Computed values

When a 6-layer stack of BN in Ab Bc Ca Bc Ca Ab stacking (stacking sequence read from the bottom up, capital letters denote anions) is calculated with r2SCAN+rVV10, the a (fixed at the monolayer value) is 2.498 angstrom, the electrostatic potential jump from the vacuum below to the vacuum above is 363.5 mV and the out-of-plane 2D polarisation (positive upwards) is 3.218 pC/m.
We ran r2SCAN+rVV10 on a 6-layer stack of MoS2 in AbA BcB CaC AbA CaC BcB stacking (sites lettered from the bottom, anions in capitals) and found that its a (fixed at the monolayer value) is 3.171 angstrom, its electrostatic potential jump from the vacuum below to the vacuum above is -56.6 mV and its out-of-plane 2D polarisation (positive upwards) is -0.501 pC/m.